First-principles data

Compound	Symmetry	Case	Theory	Theoretical E$_{gap}$ [eV]	measured
D022 TiAl3	I4/mmm	-	r2SCAN+D3(BJ)	0.00	TiAl3 (phase not stated): band gap = 0 eV (metallic, no gap)
As4 B3 In1	R3m	at 10 GPa	r²SCAN	0.00	-
Ca-Pd-Au compound Ca$_{8}$Pd$_{3}$Au	P422	-	DFT-LDA	0.00	-
As1 Be4 Na4 P3	I4mm	at 6 GPa	evGW@r2SCAN	2.65	-